First-principles data

compound & case & method & remark & passivation reaction energy (negative if exothermic) exchanging atoms with graphite and H2 molecules (Fermi level at mid-gap of Si) [eV] & passivation reaction energy (negative if exothermic) from CH4, releasing 1/2 H2 (Fermi level at mid-gap of Si) [eV] \\
\hline
Si4O5N2/Si(001) interface & Si dangling bond (backed by three Si, a model of the Pb1 centre) with added CH3 near the interface, Si side of interface 2, d = 1.1 Å & HSE06 hybrid DFT & one site in one model; the site was built around H, so may be tight; a lower structure may be missing; its depth differs with its charge; not checked against measurements & -0.53 & 0.84 \\